1. rhombohedral graphite (C) [R-3m], at 4 GPa: rev-vdW-DF2 (remark: without LO-TO splitting) highest-frequency Γ mode without LO–TO splitting 1566 cm-1 [experiment: C (diamond, Fd-3m) at ambient pressure: highest zone-centre phonon = 1332 cm⁻¹ (single crystal, Raman)]
2. SnIn<sub>2</sub>CaO<sub>6</sub> [R3], under 6 GPa pressure: PBEsol (remark: without LO-TO splitting) highest-frequency Γ mode without LO–TO splitting 627 cm-1